Computed values

Within harmonic transition-state theory on optB88-vdW//rev-vdW-DF2, the NbBr₅* + SiCl₃* → NbBr₄* + SiBrCl₃* step on the (10-12) surface of NbSi₂ with Si termination (remark: the same calculation in rev-vdW-DF2 missed its lab check on barriers; further bonds break past the saddle) is found to have a base-10 logarithm of the per-site forward rate constant in s⁻¹ at 200 °C and unit coverages of 2.5, a base-10 logarithm of the per-site forward rate constant in s⁻¹ at 300 °C and unit coverages of 4.2, a base-10 logarithm of the per-site forward rate constant in s⁻¹ at 400 °C and unit coverages of 5.4 and a log10 of the reverse rate constant in s⁻¹ at 300 °C, per site at unit coverages of 6.2.
MoOCl₂(a) → MoOCl(a) + Cl(a) on the Si-terminated (112) face of the tetragonal polymorph of MoSi₂ was studied in harmonic transition-state theory on optB88-vdW//rev-vdW-DF2 (remark: the same calculation in rev-vdW-DF2 missed its lab check on barriers), where its log10 k_f(200 °C) in s⁻¹ equals 11.6, its log10 k_f(300 °C) in s⁻¹ equals 11.8, its log10 k_f(400 °C) in s⁻¹ equals 12.0 and its log10 of the reverse rate constant in s⁻¹ at 300 °C, per site at unit coverages equals 4.6.
Within harmonic transition-state theory on optB88-vdW//rev-vdW-DF2, the surface reaction CH₂N* → CH₂* + N* on the Si-terminated IrSi(011) surface (axes b < a < c) (remark: the same calculation in rev-vdW-DF2 missed its lab check on barriers) is found to have a log10 k_f(200 °C) in s⁻¹ of -8.9, a log10 k_f(300 °C) in s⁻¹ of -5.4, a log10 k_f(400 °C) in s⁻¹ of -2.8 and a log10 of the reverse rate constant in s⁻¹ at 300 °C, per site at unit coverages of 3.6.
Within harmonic transition-state theory on r²SCAN+rVV10//rev-vdW-DF2, the surface reaction HCHO_ads → CH₂_ads + O_ads on IrAl(110), Al/Ir termination (remark: the same calculation in rev-vdW-DF2 missed its lab check on barriers) is found to have a log10 k_f(200 °C) in s⁻¹ of 8.5, a log10 k_f(300 °C) in s⁻¹ of 9.3, a log10 k_f(400 °C) in s⁻¹ of 9.9, a log10 of the reverse rate constant in s⁻¹ at 300 °C, per site at unit coverages of 5.0 and a log₁₀ of the surface reaction probability per collision from the gas phase at 300 °C of 0.0.
the reaction Ru(C6H6)(chd)* → Ru(C6H6)* + chd* on Ru(0001) precovered with 7.5 O per nm² (1.59 nm² cell, chd: 1,3-cyclohexadiene) was studied in harmonic transition-state theory on r²SCAN+rVV10//rev-vdW-DF2 (remark: the same calculation in rev-vdW-DF2 missed its lab check on clean surfaces' barriers; may be too fast, as any rise to the separated fragments isn't counted), where its log10 k_f(200 °C) in s⁻¹ equals -25.8, its log10 k_f(300 °C) in s⁻¹ equals -19.0, its log10 k_f(400 °C) in s⁻¹ equals -14.3 and its log10 of the reactive sticking coefficient at 300 °C, neglecting site blocking by the layer equals -21.6.
the reaction Ti(N(CH3)2)* → Ti(CH3NCH2)* + H* on Al-terminated Al3Ti(110) was studied in harmonic transition-state theory on rev-vdW-DF2 (remark: this method missed its lab check on barriers; the program warned about an electronic state; the barrier may be too low, as DFT didn't follow the whole path), where its log10 k_f(200 °C) in s⁻¹ equals 8.1, its log10 k_f(300 °C) in s⁻¹ equals 8.9 and its log10 k_f(400 °C) in s⁻¹ equals 9.5.
Within harmonic transition-state theory on optB88-vdW//rev-vdW-DF2, the Langmuir–Hinshelwood step SiCl* + H* → HCl* + Si* on Si-terminated NiSi₂(111) (remark: the same calculation in rev-vdW-DF2 missed its lab check on barriers) is found to have a base-10 logarithm of the per-site forward rate constant in s⁻¹ at 200 °C and unit coverages of 0.9, a base-10 logarithm of the per-site forward rate constant in s⁻¹ at 300 °C and unit coverages of 3.0, a base-10 logarithm of the per-site forward rate constant in s⁻¹ at 400 °C and unit coverages of 4.5 and a log10 of the reverse rate constant in s⁻¹ at 300 °C, per site at unit coverages of 9.2.
Within harmonic transition-state theory on rev-vdW-DF2, the formation of AlH* and N(CH₃)₃* from AlH(N(CH₃)₃)* on the (111)-oriented Ni surface (remark: this method missed its lab check on barriers; only an estimate, as no saddle converged; further bonds break past the saddle) is found to have a log10 k_f(200 °C) in s⁻¹ of 1.9, a log10 k_f(300 °C) in s⁻¹ of 4.0, a log10 k_f(400 °C) in s⁻¹ of 5.6 and a log10 of the reverse rate constant in s⁻¹ at 300 °C, per site at unit coverages of 5.5.
Within harmonic transition-state theory on RPBE//rev-vdW-DF2, the reaction TaF* + H* → Ta* + HF* on Al-terminated Al3Ta(110) (remark: the saddle is only one stage's, and another may be higher; DFT didn't follow the whole path) is found to have a base-10 logarithm of the per-site forward rate constant in s⁻¹ at 200 °C and unit coverages of -8.6, a base-10 logarithm of the per-site forward rate constant in s⁻¹ at 300 °C and unit coverages of -4.7, a base-10 logarithm of the per-site forward rate constant in s⁻¹ at 400 °C and unit coverages of -1.9 and a log10 of the reverse rate constant in s⁻¹ at 300 °C, per site at unit coverages of 11.8.
Within harmonic transition-state theory on r²SCAN+rVV10//rev-vdW-DF2, the surface reaction CH₃NC(CH₃)NCHO_ads → CH₃NC(CH₃)NCO_ads + H_ads on single-crystal Cu(111) (remark: the same calculation in rev-vdW-DF2 missed its lab check on barriers) is found to have a log10 k_f(200 °C) in s⁻¹ of 2.2, a log10 k_f(300 °C) in s⁻¹ of 4.2, a log10 k_f(400 °C) in s⁻¹ of 5.7 and a log10 of the reverse rate constant in s⁻¹ at 300 °C, per site at unit coverages of 8.2.
HF* + O* → OH* + F* on Mo(321) was studied in harmonic transition-state theory on rev-vdW-DF2 (remark: this method missed its lab check on barriers), where its base-10 logarithm of the per-site forward rate constant in s⁻¹ at 200 °C and unit coverages equals 12.0, its base-10 logarithm of the per-site forward rate constant in s⁻¹ at 300 °C and unit coverages equals 12.0, its base-10 logarithm of the per-site forward rate constant in s⁻¹ at 400 °C and unit coverages equals 11.9 and its log10 of the reverse rate constant in s⁻¹ at 300 °C, per site at unit coverages equals 1.2.
Rh(CH₂CHCH₂)₂* → Rh(CH₂CHCH₂)* + CH₂CHCH₂* on Rh(211) was studied in harmonic transition-state theory on optB88-vdW//rev-vdW-DF2 (remark: the same calculation in rev-vdW-DF2 missed its lab check on barriers), where its log10 k_f(200 °C) in s⁻¹ equals 13.0, its log10 k_f(300 °C) in s⁻¹ equals 13.0, its log10 k_f(400 °C) in s⁻¹ equals 13.0 and its log10 of the reverse rate constant in s⁻¹ at 300 °C, per site at unit coverages equals 7.3.
Within harmonic transition-state theory on RPBE//rev-vdW-DF2, CH₂CHCH₂ dissociation into CH₂CH and CH₂ on the Ni-terminated (100) surface of δ-Ni₂Si (lattice axes b < a < c) is found to have a log10 k_f(200 °C) in s⁻¹ of -1.1, a log10 k_f(300 °C) in s⁻¹ of 1.3, a log10 k_f(400 °C) in s⁻¹ of 2.9 and a log10 of the reverse rate constant in s⁻¹ at 300 °C, per site at unit coverages of 9.0.
Within harmonic transition-state theory on rev-vdW-DF2, the reaction Al(CH3)2Cl* → Al(CH3)2* + Cl* on W(110) (remark: this method missed its lab check on barriers; it probably has a faster way to split) is found to have a log10 k_f(200 °C) in s⁻¹ of 12.5, a log10 k_f(300 °C) in s⁻¹ of 12.5, a log10 k_f(400 °C) in s⁻¹ of 12.5, a log10 of the reverse rate constant in s⁻¹ at 300 °C, per site at unit coverages of 9.4 and a log₁₀ of the surface reaction probability per collision from the gas phase at 300 °C of 0.0.
Within harmonic transition-state theory on optB88-vdW//rev-vdW-DF2, H loss from Ta(NH₂)I* to give Ta(NH)I* and H* on the N-terminated (10-11) facet of epsilon-TaN (remark: the same calculation in rev-vdW-DF2 missed its lab check on barriers) is found to have a log10 k_f(200 °C) in s⁻¹ of 5.1, a log10 k_f(300 °C) in s⁻¹ of 6.5, a log10 k_f(400 °C) in s⁻¹ of 7.5 and a log10 of the reverse rate constant in s⁻¹ at 300 °C, per site at unit coverages of -3.6.
CCCC(a) → CCC(a) + C(a), RhAl(110), Al/Rh termination was studied in harmonic transition-state theory on optB88-vdW//rev-vdW-DF2 (remark: the same calculation in rev-vdW-DF2 missed its lab check on barriers), where its log10 k_f(200 °C) in s⁻¹ equals -10.9, its log10 k_f(300 °C) in s⁻¹ equals -6.8, its log10 k_f(400 °C) in s⁻¹ equals -3.9 and its log10 of the reverse rate constant in s⁻¹ at 300 °C, per site at unit coverages equals 4.7.
the reaction Mo(CH3NCH2)(N(CH3)2)3* → Mo(N(CH3)2)3* + CH3NCH2* on Mo/N-terminated β-Mo2N(001) was studied in harmonic transition-state theory on RPBE//rev-vdW-DF2, where its log10 k_f(200 °C) in s⁻¹ equals 8.6, its log10 k_f(300 °C) in s⁻¹ equals 9.3, its log10 k_f(400 °C) in s⁻¹ equals 9.9 and its log10 of the reverse rate constant in s⁻¹ at 300 °C, per site at unit coverages equals -8.4.
Within harmonic transition-state theory on RPBE//rev-vdW-DF2, the reaction SiBr2N(CH3)2* → SiBrN(CH3)2* + Br* on Si-terminated TiSi(210) (axes b < c < a) is found to have a log10 k_f(200 °C) in s⁻¹ of 12.4, a log10 k_f(300 °C) in s⁻¹ of 12.4, a log10 k_f(400 °C) in s⁻¹ of 12.4 and a log10 of the reverse rate constant in s⁻¹ at 300 °C, per site at unit coverages of 12.3.
the surface reaction MoI₄_ads + Si_ads → MoI₃_ads + SiI_ads on Si-terminated Mo₅Si₃(110) was studied in harmonic transition-state theory on r²SCAN+rVV10//rev-vdW-DF2 (remark: the same calculation in rev-vdW-DF2 missed its lab check on barriers), where its base-10 logarithm of the per-site forward rate constant in s⁻¹ at 200 °C and unit coverages equals 6.2, its base-10 logarithm of the per-site forward rate constant in s⁻¹ at 300 °C and unit coverages equals 7.4, its base-10 logarithm of the per-site forward rate constant in s⁻¹ at 400 °C and unit coverages equals 8.3 and its log10 of the reverse rate constant in s⁻¹ at 300 °C, per site at unit coverages equals -10.6.
the reaction Ir(cyclo[C(CH2)CHCHCHCH])(chd)* → Ir(chd)* + cyclo[C(CH2)CHCHCHCH]* on Ir(211) (chd: 1,3-cyclohexadiene) was studied in harmonic transition-state theory on rev-vdW-DF2 (remark: this method missed its lab check on barriers; a pose with a barely broken bond is lower; an earlier saddle may be higher), where its log10 k_f(200 °C) in s⁻¹ equals 11.9, its log10 k_f(300 °C) in s⁻¹ equals 12.2 and its log10 k_f(400 °C) in s⁻¹ equals 12.4.
the surface reaction CH₂N_ads → HCN_ads + H_ads on NiAl(110), Al/Ni termination was studied in harmonic transition-state theory on RPBE//rev-vdW-DF2, where its log10 k_f(200 °C) in s⁻¹ equals -0.7, its log10 k_f(300 °C) in s⁻¹ equals 1.8, its log10 k_f(400 °C) in s⁻¹ equals 3.5 and its log10 of the reverse rate constant in s⁻¹ at 300 °C, per site at unit coverages equals 5.2.
Within harmonic transition-state theory on optB88-vdW//rev-vdW-DF2, CH₂CNCH(ads) → CH₂CNC(ads) + H(ads) on Al-terminated RuAl(100) (remark: the same calculation in rev-vdW-DF2 missed its lab check on barriers; the program warned about an electronic state; the barrier may be far too high, as the path may not begin at the reactant's lowest pose) is found to have a log10 k_f(200 °C) in s⁻¹ of 0.3, a log10 k_f(300 °C) in s⁻¹ of 2.7, a log10 k_f(400 °C) in s⁻¹ of 4.4 and a log10 of the reverse rate constant in s⁻¹ at 300 °C, per site at unit coverages of 7.5.
Within harmonic transition-state theory on r²SCAN+rVV10//rev-vdW-DF2, CH₃Br(ads) → CH₃(ads) + Br(ads) on Si-terminated Mo₃Si(110) (remark: the same calculation in rev-vdW-DF2 missed its lab check on barriers) is found to have a log10 k_f(200 °C) in s⁻¹ of 2.0, a log10 k_f(300 °C) in s⁻¹ of 4.0, a log10 k_f(400 °C) in s⁻¹ of 5.4, a log10 of the reverse rate constant in s⁻¹ at 300 °C, per site at unit coverages of -8.0 and a log₁₀ of the surface reaction probability per collision from the gas phase at 300 °C of -6.1.
Within harmonic transition-state theory on r²SCAN+rVV10//rev-vdW-DF2, bond scission in adsorbed CH₃CH₂CH₂ yielding CH₃CH₂CH* + H* on the Si/Ti-terminated (131) plane of the C54 polymorph of TiSi₂ (Miller indices for a < b < c) (remark: the same calculation in rev-vdW-DF2 missed its lab check on barriers) is found to have a log10 k_f(200 °C) in s⁻¹ of 5.7, a log10 k_f(300 °C) in s⁻¹ of 7.0, a log10 k_f(400 °C) in s⁻¹ of 7.9 and a log10 of the reverse rate constant in s⁻¹ at 300 °C, per site at unit coverages of 5.2.